Compound	Case	Theory	Remark	⁶⁷Zn NQCC (C_Q) [MHz]	Asymmetry η<sub>Q</sub> of the quadrupole coupling tensor
reduced-density amorphous InGaZnO<sub>4</sub> (ρ = 4.75 g cm⁻³)	Zn atom (bonded to 4 O at 1.94 to 2.03 Å), non-defective cell, melt-quench realization 4	r²SCAN	such values missed their lab check; a learned potential made the glass	43.0	0.11